formula; symmetry; functional; result
IrCa₃Si₃; Cmcm, orthorhombic; r²SCAN; "elastic constant (C44) 55.2 GPa; elastic constant (C55) 76.7 GPa; elastic constant (C66) 30.7 GPa"
Ag₂CaSiS₄; I222, orthorhombic; r²SCAN; "elastic constant (C44) 13.4 GPa; elastic constant (C55) 11.2 GPa; elastic constant (C66) 15.4 GPa"
TiCrAs; P-62m; r²SCAN; "elastic constant (C11) 198 GPa; elastic constant (C12) 37.7 GPa; elastic constant (C13) 97.2 GPa; elastic constant (C33) 224 GPa; elastic constant (C44) 85.2 GPa"
C₁₅H₁₀BF₂NO; P-1, triclinic; r2SCAN+rVV10; "elastic constant (C11) 17.7 GPa; elastic constant (C12) 8.9 GPa; elastic constant (C13) 8.9 GPa; elastic constant (C22) 33.9 GPa; elastic constant (C23) 9.6 GPa; elastic constant (C33) 32.5 GPa"